First-principles data

We ran DFT (r2SCAN) on CuAlSi2As4 (space group P-42c) and found that its lattice thermal conductivity along a at 300 K by the Boltzmann equation in r2SCAN is 30.68 W/(m K), its lattice thermal conductivity along b at 300 K by the Boltzmann equation in r2SCAN is 30.68 W/(m K), its lattice thermal conductivity along c at 300 K by the Boltzmann equation in r2SCAN is 28.14 W/(m K), its free path beyond which half of the heat is carried at 300 K by the Boltzmann equation in r2SCAN is 361.4 nm, its mean lattice thermal conductivity with one isotope of each element at 300 K by the Boltzmann equation in r2SCAN is 30.31 W/(m K) and its share of the heat-carrying phonons' scattering that is by four-phonon collisions at 300 K by the Boltzmann equation in r2SCAN is 11.7 %.
When Mn2GaGe2N5 (space group C222) is calculated with DFT (r2SCAN), the largest atomic moment is 3.76 μB, the magnetisation is 0.00 T and the lead of parallel spins over the best other order is -279 meV per magnetic atom.